r2SCAN with spin–orbit coupling run on AtBiRaSr [R3m, No. 160] finished: VB spin splitting = 0.00 meV, conduction-electron spin splitting = 2 meV, k-linear conduction-band spin-splitting coefficient = 0.32 eV Å
r2SCAN with spin–orbit coupling run on LiAgCl2 [P-4m2] finished: VB spin splitting = 12 meV, spin-splitting parameter α of the valence band = 0.12 eV Å, conduction-electron spin splitting = 0.00 meV
r2SCAN with spin–orbit coupling run on B2BeH6 [Ibam, No. 72] finished: VB spin splitting = 0.00 meV, spin-splitting parameter α of the valence band = 0.00 eV Å, conduction-electron spin splitting = 0.00 meV, k-linear conduction-band spin-splitting coefficient = 0.00 eV Å
r2SCAN with spin–orbit coupling run on C2H3N3S [P21/c, No. 14] finished: VB spin splitting = 0.00 meV, spin-splitting parameter α of the valence band = 0.00 eV Å, conduction-electron spin splitting = 0.00 meV, k-linear conduction-band spin-splitting coefficient = 0.00 eV Å
r2SCAN with spin–orbit coupling run on AsF2K5S4 [Amm2, No. 38] finished: VB spin splitting = 0.00 meV, conduction-electron spin splitting = 0.00 meV
r2SCAN with spin–orbit coupling run on C16H26Cl2N4O4Pt [P-1, No. 2] finished: VB spin splitting = 0.00 meV, spin-splitting parameter α of the valence band = 0.00 eV Å, conduction-electron spin splitting = 0.00 meV, k-linear conduction-band spin-splitting coefficient = 0.00 eV Å
r2SCAN with spin–orbit coupling run on Cl2I2PbTl2 [I4/mmm, No. 139] finished: VB spin splitting = 0.00 meV, spin-splitting parameter α of the valence band = 0.00 eV Å, conduction-electron spin splitting = 0.00 meV, k-linear conduction-band spin-splitting coefficient = 0.00 eV Å
r2SCAN with spin–orbit coupling run on Cl4Cu2RbTl [I222, No. 23] finished: VB spin splitting = 0.00 meV, conduction-electron spin splitting = 310 meV, k-linear conduction-band spin-splitting coefficient = 1.3 eV Å
r2SCAN with spin–orbit coupling run on KBiCdCl6 [P-31c] finished: VB spin splitting = 0.00 meV, spin-splitting parameter α of the valence band = 0.00 eV Å, conduction-electron spin splitting = 0.00 meV, k-linear conduction-band spin-splitting coefficient = 0.00 eV Å
r2SCAN with spin–orbit coupling run on Br3CeI [C2/m, No. 12] finished: VB spin splitting = 0.00 meV, spin-splitting parameter α of the valence band = 0.00 eV Å, conduction-electron spin splitting = 0.00 meV, k-linear conduction-band spin-splitting coefficient = 0.00 eV Å
r2SCAN with spin–orbit coupling run on HgNb2O9Ra3 [P-3m1, No. 164] finished: VB spin splitting = 0.00 meV, spin-splitting parameter α of the valence band = 0.00 eV Å, conduction-electron spin splitting = 0.00 meV, k-linear conduction-band spin-splitting coefficient = 0.00 eV Å
r2SCAN with spin–orbit coupling run on Cs2Sc2TiSe6 [C2/m] finished: VB spin splitting = 0.00 meV, spin-splitting parameter α of the valence band = 0.00 eV Å, conduction-electron spin splitting = 0.00 meV, k-linear conduction-band spin-splitting coefficient = 0.00 eV Å
r2SCAN with spin–orbit coupling run on C16H22CdN4O8 [P-1, No. 2] finished: VB spin splitting = 0.00 meV, spin-splitting parameter α of the valence band = 0.00 eV Å, conduction-electron spin splitting = 0.00 meV, k-linear conduction-band spin-splitting coefficient = 0.00 eV Å
r2SCAN with spin–orbit coupling run on LiPS4Tl2 [Fddd, No. 70] finished: VB spin splitting = 0.00 meV, spin-splitting parameter α of the valence band = 0.00 eV Å, conduction-electron spin splitting = 0.00 meV, k-linear conduction-band spin-splitting coefficient = 0.00 eV Å
r2SCAN with spin–orbit coupling run on CeK2O4Sr [P2/m, No. 10] finished: VB spin splitting = 0.00 meV, spin-splitting parameter α of the valence band = 0.00 eV Å, conduction-electron spin splitting = 0.00 meV, k-linear conduction-band spin-splitting coefficient = 0.00 eV Å
r2SCAN with spin–orbit coupling run on Cl3InSn [R3c, No. 161] finished: VB spin splitting = 9 meV, conduction-electron spin splitting = 40 meV